Calculated properties

At the r2SCAN+SOC level, BiK2Rb4As (space group P-6m2) shows a spin-splitting energy ΔE (VB) of 0.00 meV and a conduction-band spin splitting of 0.00 meV.
According to r2SCAN+SOC, RbLaCdTe3 (space group Cmcm) has a spin-splitting energy ΔE (VB) of 0.00 meV, an α (VB spin splitting) of 0.00 eV Å, a conduction-band spin splitting of 0.00 meV and a conduction band spin splitting parameter α_c of 0.00 eV Å.
At the r2SCAN+SOC level, Nb2CaK2O7 (space group I4/mmm) shows a spin-splitting energy ΔE (VB) of 0.00 meV, an α (VB spin splitting) of 0.00 eV Å, a conduction-band spin splitting of 0.00 meV and a conduction band spin splitting parameter α_c of 0.00 eV Å.
At the r2SCAN+SOC level, GaCoNa2O4 (space group R-3m) shows a spin-splitting energy ΔE (VB) of 0.00 meV, an α (VB spin splitting) of 0.00 eV Å, a conduction-band spin splitting of 0.00 meV and a conduction band spin splitting parameter α_c of 0.00 eV Å.
According to r2SCAN+SOC, BaAs (space group P-62m) has a spin-splitting energy ΔE (VB) of 0.00 meV and a conduction-band spin splitting of 0.00 meV.
At the r2SCAN+SOC level, C12H8F3N3O (space group P-1) shows a spin-splitting energy ΔE (VB) of 0.00 meV, an α (VB spin splitting) of 0.00 eV Å, a conduction-band spin splitting of 0.00 meV and a conduction band spin splitting parameter α_c of 0.00 eV Å.
According to r2SCAN+SOC, MgCaGeO4 (space group Pnma) has a spin-splitting energy ΔE (VB) of 0.00 meV, an α (VB spin splitting) of 0.00 eV Å, a conduction-band spin splitting of 0.00 meV and a conduction band spin splitting parameter α_c of 0.00 eV Å.
According to r2SCAN+SOC, SnAu2BaSeS3 (space group P1) has a spin-splitting energy ΔE (VB) of 26 meV, an α (VB spin splitting) of 0.30 eV Å, a conduction-band spin splitting of 6 meV and a conduction band spin splitting parameter α_c of 0.25 eV Å.
At the r2SCAN+SOC level, Li10N3Br (space group P-6m2) shows a spin-splitting energy ΔE (VB) of 9 meV and a conduction-band spin splitting of 0.00 meV.
According to r2SCAN+SOC, In2LiCsCl8 (space group R-3) has a spin-splitting energy ΔE (VB) of 0.00 meV, an α (VB spin splitting) of 0.00 eV Å, a conduction-band spin splitting of 0.00 meV and a conduction band spin splitting parameter α_c of 0.00 eV Å.
According to r2SCAN+SOC, C6H16Cl4N4Pt (space group P21/c) has a spin-splitting energy ΔE (VB) of 0.00 meV, an α (VB spin splitting) of 0.00 eV Å, a conduction-band spin splitting of 0.00 meV and a conduction band spin splitting parameter α_c of 0.00 eV Å.
According to r2SCAN+SOC, C11H9NO2Se (space group P-1) has a spin-splitting energy ΔE (VB) of 0.00 meV, an α (VB spin splitting) of 0.00 eV Å, a conduction-band spin splitting of 0.00 meV and a conduction band spin splitting parameter α_c of 0.00 eV Å.